PbTiO₃ (lead titanium oxide) (space group C2/m, no. 12), (010) face, 5.7 Å film by DFT (r2SCAN) => electron affinity 2.73 eV
CaIrO₄ (space group P2₁/c, no. 14), (010) face, 7.7 Å film by r²SCAN+D3(BJ)-ATM => electron affinity 5.19 eV
ScInS₃, atomically thin sheet by hybrid DFT (HSE06) => electron affinity 4.09 eV
FrCdI3 (space group C2/m), (001) surface, 6.1 Å film by DFT (r2SCAN) => electron affinity 2.44 eV
MgGa₂GeN₄ (space group I-42m, no. 121), (100) face, 4.6 Å film by HSE12 => electron affinity 5.84 eV
Zn2OS (space group I-42d), (110) surface, 5.2 Å film by WC => electron affinity 3.83 eV
Na₂ZnSiSe₄ (space group I-4, no. 82), (100) face, 6.7 Å film by DFT (LDA) => electron affinity 3.55 eV
Sn₂Se₃ (tin sesquiselenide) (space group Pnma, no. 62), (010) face, 6.0 Å film by hybrid DFT (HSE06) (remark: doubtful: the cells may differ in a second way, such as a distortion that only some of them made, so their differences needn't come from the stated change) => electron affinity 4.16 eV
HfZrS₂Se₂ (space group Pm, no. 6), atomically thin sheet, 2 layers by HISS (remark: doubtful) => electron affinity 4.93 eV
Ca₂NCl (calcium nitride chloride) (space group P6₃/mmc, no. 194), (11-20) face, 5.4 Å film by DFT (r2SCAN) => electron affinity 1.85 eV
AuAlS2 (space group P2/c), (010) surface, 3.5 Å film by HSE03 => electron affinity 3.21 eV
Mg2C3 (space group Pnnm), (001) surface, 5.6 Å film by SCAN => electron affinity 2.53 eV
InP (indium(III) phosphide) (space group P4₂/mnm, no. 136), (001) face, 10.4 Å film by vdW-DF3-opt2 => electron affinity 4.71 eV [experiment: InP (cubic, F-43m): electron affinity = 4.4 eV]
Ba₂Cu₂Cd₂S₅ (space group C2/m, no. 12), (100) face, 13.2 Å film by optB88-vdW => electron affinity 2.89 eV
Cs₂SnBr₄I₂ (space group I4/mmm, no. 139), (100) face, 7.9 Å film by hybrid DFT (HSE06) => electron affinity 4.67 eV
PtSe2 (space group R-3m), sheet, 1 layer by r²SCAN+rVV10 => electron affinity 4.38 eV
InSbSSe₂, neutral Se vacancy (next to 3 Sb) in a sheet, 35-atom cell by HSE12 (remark: doubtful) => electron affinity 4.26 eV
Hg₃SSe₂ (space group Cmc2₁, no. 36), (100) face, 6.4 Å film by DFT (r2SCAN) => electron affinity 4.45 eV
CuZrF₆ (copper(II) hexafluorozirconate) (space group C2/m, no. 12), (001) face, 8.3 Å film by r²SCAN+D3(BJ)-ATM => electron affinity 7.16 eV
PbCO₂Cl (space group C2/m, no. 12), (110) face, 12.4 Å film by DFT (LDA) => electron affinity 3.86 eV
Ba₃GeO (space group Pnma, no. 62), (001) face, 14.9 Å film by hybrid DFT (HSE06) => electron affinity 1.35 eV
Tl₅InS₄ (space group C2/m, no. 12), atomically thin sheet, 2 layers by r²SCAN+rVV10 => electron affinity 3.87 eV
InGa₂Al₃P₆ (space group C2, no. 5), (100) face, 17.6 Å film by N12-SX => electron affinity 4.03 eV
KOsF6 (space group R-3), (11-20) surface, 3.8 Å film by DFT (r2SCAN) => electron affinity 5.67 eV
CdO, (10-10) film, about 13 Å thick, with S for the outermost O by hybrid DFT (HSE06) => electron affinity 5.77 eV
BaSrBiAt (space group R3m), (11-20) surface, 10.0 Å film by rMS-RPBEl => electron affinity 2.29 eV
CsNa₂H₂F (space group Immm, no. 71), (010) face, 4.6 Å film by DFT-PBEsol => electron affinity 0.74 eV
InSbSe3, sheet by DFT (r2SCAN) => electron affinity 4.73 eV
RbAlSbH (space group R3m, no. 160), (11-20) face, 4.4 Å film by TASK => electron affinity 1.11 eV
TaCoCuAl (space group F-43m, no. 216), (110) face, 4.2 Å film by WC => electron affinity 4.32 eV
Mg₂SeI₂, atomically thin sheet by HISS => electron affinity 3.17 eV
orthorhombic perovskite cadmium metastannate, (100) face, 11.2 Å film by DFT (r2SCAN) => electron affinity 5.19 eV